DFT results

| Formula | System | Theory | Remark | Result |
|---|---|---|---|---|
| α-quartz silica | complex formed by gallium on the silicon site and carbon on the oxygen site, charge -1, spin 1, about C1 symmetry, nucleus: Si with 3 O at 1.62 to 1.63 Å and 1 C at 1.77 Å, 1.77 Å from the atom with the most spin | r2SCAN on HSE06 geometries | the isotropic part lacks core polarization | isotropic HFCC of ²⁹Si 24.1 MHz; ²⁹Si anisotropic hyperfine parameter b (with A∥ = a + 2b) 2.18 MHz |
| silicon | complex formed by oxygen in an interstitial position and boron at a substitutional site, net charge -1 e | r2SCAN | such values missed their lab check; one k-point can split like atoms by about 0.3 eV; the frozen core may make Si's shifts 10 to 20% too large | defect-induced change in the 2p binding energy of one silicon atom 1.1 Å from the center of the defect (initial-state model, relative to the perfect crystal) -0.12 eV; ΔEB(Si 2p) relative to the perfect crystal (initial state, mean of 2 atoms 2.6 Å from the defect centre) -0.26 eV; defect-induced change in the 2p binding energy of one silicon atom 2.9 Å from the center of the defect (initial-state model, relative to the perfect crystal) -0.02 eV; defect-induced change in the 2p binding energy of one silicon atom 3.1 Å from the center of the defect (initial-state model, relative to the perfect crystal) -0.49 eV; defect-induced change in the 2p binding energy of one silicon atom 3.2 Å from the center of the defect (initial-state model, relative to the perfect crystal) -0.49 eV; defect-induced change in the 2p binding energy of one silicon atom 3.3 Å from the center of the defect (initial-state model, relative to the perfect crystal) -0.42 eV |
| pseudomorphic W on Nb(110) | 1 monolayer | r2SCAN+rVV10 | - | electronic work function (EWF) 4.84 eV; shortest distance between the first layer and substrate Nb atoms 2.66 Å; Bader atomic charge averaged over the first layer -0.34 e; surface-layer spin moment per atom, magnitude, from Hirshfeld analysis 0.00 μ_B; top-layer εd relative to EF 0.44 eV |
| indium phosphide | tungsten on the indium site, 1 × 10^20 defects per cm^3, each with charge +1 and 2 unpaired electrons, no phonon scattering by free carriers | PBEsol (partly with r2SCAN force constants) + T-matrix and Boltzmann transport | the same calculation in r2SCAN missed its lab check on dopants that give free carriers; leaves out scattering by the defect's spin or reorientation | lattice thermal conductivity at 300 K with defect scattering from the mass difference only 28.5 W/(m K) |